Simulation summary

r²SCAN run on magnesium metastannate (P-31c) finished: calculated density = 5.47 g/cm^3, formation energy ΔEcp relative to the most competing phases = 95 meV/atom, crystal binding energy relative to isolated atoms = 4.92 eV atom⁻¹
r²SCAN run on lead orthogermanate (P4_2/mbc) finished: bulk modulus B0 = 74 GPa
r²SCAN run on AgTiTaO5 (P-1), (001) surface finished: ionisation energy = 6.28 eV
the study of doping limits (r²SCAN+rVV10, against HSE06's band edges) run on yttrium triiodide (R-3) finished: p-type Fermi level limit above Ev = 0.02 eV